Calculated properties

- SnF4 (001), top Sn atom (originally bonded to 6 F) carrying 4 OCH3 (the surface has 4 F fewer), lateral cell area of 1.65 nm²: r2SCAN+rVV10 (remark: a state may be metastable) Bader charge of the Sn atom 2.65 e, total ligand charge from Bader analysis -2.33 e, outward displacement of the Sn atom 0.58 Å, shortest surface bond of the Sn atom 2.14 Å, number of bonds still linking the Sn atom to the surface 1